First-principles data

| compound | space group | system | method | remark | surface formation energy [J m-2] |
|---|---|---|---|---|---|
| monoclinic As3 Bi4 Se1 | Pm, monoclinic | (100) slab | r²SCAN+rVV10 | - | 0.4 |
| Fe7Rh | Im-3m | (411) surface | DFT-r2SCAN | - | 2.6 |
| cubic Al2 Ir1 Os1 | Fm-3m, cubic | (111) slab | DFT-r2SCAN | - | 3.0 |
| Ti6ON2 | P42/mnm | (113) surface | r²SCAN+rVV10 | - | 2.5 |
| Ni4AuAl3 | P4/mmm | (113) surface, no spin | DFT-r2SCAN | - | 1.9 |
| triclinic Mo2 Nb3 Ti4 | P-1, triclinic | (212) slab | DFT-r2SCAN | - | 2.2 |
| monoclinic As1 La1 O4 | P21/c, monoclinic | (010) slab | r²SCAN+rVV10 | perhaps lowered by a distortion | 1.0 |
| SrBi5O9 | P1 | (001) surface | r²SCAN+rVV10 | - | 0.2 |
| MgB7 | Imma | (010) surface | DFT-r2SCAN | - | 2.0 |
| orthorhombic Al1 Fe1 Tm1 | Amm2, orthorhombic | (111) slab | DFT-r2SCAN | - | 1.6 |
| orthorhombic In5 La1 | Immm, orthorhombic | (103) slab | DFT-r2SCAN | - | 0.6 |
| orthorhombic Lu3 Si4 | Immm, orthorhombic | (110) slab | DFT-r2SCAN | - | 1.1 |
| tetragonal La2 O4 Zn1 | P42/ncm, tetragonal | (112) slab | DFT-r2SCAN | - | 1.0 |
| tetragonal Be2 Ce1 N1 Pt2 | I4/mmm, tetragonal | (116) slab | DFT-PBEsol | - | 1.8 |
| triclinic In10 S21 Sn6 | P1, triclinic | (001) slab | DFT-r2SCAN | may be polar | 0.3 |
| hexagonal Al3 Zr4 | P6/mmm, hexagonal | (10-12) slab | DFT-r2SCAN | - | 1.9 |
| orthorhombic Al1 Cu4 Sc1 | Cmmm, orthorhombic | (010) slab | DFT-r2SCAN | - | 1.6 |
| YPd3Ga2 | P63/mmc | (10-13) surface | DFT-r2SCAN | - | 1.4 |
| trigonal Li3 Ni4 Sn2 | P-3m1, trigonal | (0001) slab | DFT-r2SCAN | - | 0.7 |
| Mg3Al14O24 | Cm | (10-1) surface | DFT-r2SCAN | - | 1.5 |
| orthorhombic Cd3 Hg1 O4 | Pmn21, orthorhombic | (230) slab | DFT-r2SCAN | perhaps lowered by a distortion | 0.8 |
| Cu5Sn7 | I4mm | (211) surface | DFT-r2SCAN | perhaps lowered by a distortion | 0.4 |
| rhombohedral Cs1 Se2 Y1 | R-3m, rhombohedral | (0001) slab | r²SCAN+rVV10 | - | 0.5 |
| cubic Hf1 Mo1 Nb2 | F-43m, cubic | (331) slab | DFT-r2SCAN | - | 2.4 |